Simulation summary

MgCdS2 (P3m1), (11-20) surface, 6.2 Å film / GGA-PBE / surface energy γ 0.45 J/m²
β-tin-type InSb (I-4m2), (100) surface, 5.8 Å film / GGA-PBE / surface energy γ 0.20 J/m²
MoW2 (10-10) surface (P-3m1, No. 164), 3.9 Å thick film / GGA-PBEsol / surface energy γ 3.67 J/m²
Al2CoCu (110) surface (P4/mmm, No. 123), 6.1 Å thick film / GGA-PBEsol / surface energy γ 1.79 J/m²
CoSiTi (010) surface (Pnma, No. 62), 3.7 Å thick film / DFT-LDA (remark: doubtful: it includes the strain energy of another functional's geometry) / surface energy γ 2.85 J/m²
Co (Fm-3m), (111) surface, 10.2 Å film / GGA-PBE / surface energy γ 2.10 J/m²; vs experiment: Co (Fm-3m): mean surface energy = 1.95 J/m² (solid at melting point)
YPd2Sb2 (P4/nmm), (100) surface, 8.9 Å film / PET-MAD-S 1.6 (machine-learned potential) / surface energy γ 0.68 J/m²
θ-Al2O3 (C2/m), (100) surface, 5.8 Å film / MACE-MPA-0 (machine-learned potential) / surface energy γ 0.58 J/m²; vs experiment: Al2O3 (phase not stated): mean surface energy = 0.905 J/m² (polycrystal)
As3Sn4 (10-11) surface (R-3m, No. 166), 3.5 Å thick film / r²SCAN (remark: doubtful: it includes the strain energy of another functional's geometry) / surface energy γ 0.56 J/m²
Ga8LaNa (010) surface (C2/m, No. 12), 4.4 Å thick film / GGA-PBE / surface energy γ 0.66 J/m²
wurtzite SZn (10-10) surface (P63mc, No. 186), 13.1 Å thick film / PBE+D3 (remark: doubtful: it includes the strain energy of another functional's geometry) / surface energy γ 0.64 J/m²
clinopyroxene MgGeO3 (C2/c), (001) surface, 7.7 Å film / GGA-PBE / surface energy γ 1.23 J/m²
Mg2PCl (P3m1), (11-20) surface, 5.9 Å film / GGA-PBE / surface energy γ 0.63 J/m²
Ta2O5 (Pmmn), (010) surface, 19.5 Å film / GGA-PBEsol / surface energy γ 0.75 J/m²
ClFTi (11-20) surface (P63/mmc, No. 194), 8.1 Å thick film / GGA-PBEsol (remark: doubtful: it includes the strain energy of another functional's geometry) / surface energy γ -0.18 J/m²
NiRu (P4/mmm), (110) surface, 5.4 Å film / r2SCAN+rVV10 (remark: doubtful: it includes the strain energy of another functional's geometry) / surface energy γ 3.13 J/m²
Fe2Co2PtNi (Amm2), (010) surface, 5.5 Å film / PET-OMat-S (machine-learned potential) / surface energy γ 2.33 J/m²
monoclinic P2W (100) surface, 14.9 Å thick film / GGA-PBE / surface energy γ 1.51 J/m²
CuO2Sn (100) surface (P4/nmm, No. 129), 3.8 Å thick film / GGA-PBEsol / surface energy γ 0.41 J/m²
IrO4Ti (100) surface (I-4m2, No. 119), 5.8 Å thick film / vdW-DF2 / surface energy γ 0.96 J/m²
PdAl2 (Fm-3m), (311) surface, 3.6 Å film / GGA-PBEsol / surface energy γ 1.67 J/m²
GaAl2PAs2 (P3m1), (11-20) surface, 4.0 Å film / PBE+D3(BJ) (remark: doubtful: it includes the strain energy of another functional's geometry) / surface energy γ 0.80 J/m²
AuCoLi2Mg4 (11-20) surface (R-3m, No. 166), 9.0 Å thick film / GGA-PBEsol / surface energy γ 1.01 J/m²
As2Be2Ca (11-20) surface (P-3m1, No. 164), 3.9 Å thick film / r²SCAN / surface energy γ 0.63 J/m²